DFT results

MgCd<sub>2</sub>ZnS<sub>3</sub>Te (space group Pm, monoclinic); HSE06 (remark: doubtful: it includes the strain energy of another functional's geometry); mixing energy relative to Cd<sub>3</sub>ZnS<sub>3</sub>Te and Mg<sub>3</sub>ZnS<sub>3</sub>Te in the Pm structure 6.359 meV atom⁻¹